neutral OV center in 3C-SiC with 3% ¹³C and 0.5% ²⁹Si under (−1, −1, 0)% strain / PBE (216 sites) and PyCCE / nuclear spin memories per defect 0.428 / Ramsey dephasing time 1.64 µs / spin coherence time T2 1.32 ms